Compound; Symmetry; Method; Remark; Energy of formation [eV per atom]
monoclinic Ni2MnPt6Fe3; No. 12; MS0; "not the ground state; doubtful: it includes the strain energy of another functional's geometry"; -0.35